First-principles data

[HSE06] trigonal Mg3SeS2 [P-3m1]: calculated VBM–CBM gap = 2.94 eV
[r2SCAN] L21 ScCo2Ge: modulus of rigidity = 88 GPa, elastic modulus = 220 GPa